Crystal  Symmetry  Theory  4d-projected electron count per Y site in the occupied bands  DOS-weighted average of E − EF over occupied Y 4d states [eV]  3d-projected electron count per Cu site in the occupied bands  DOS-weighted average of E − EF over occupied Cu 3d states [eV]  4s-projected electron count per Ge site in the occupied bands  DOS-weighted average of E − EF over occupied Ge 4s states [eV]
CuY2Ge2  C2/m  DFT (r2SCAN)  2.1  -2.41  9.7  -3.60  1.4  -9.00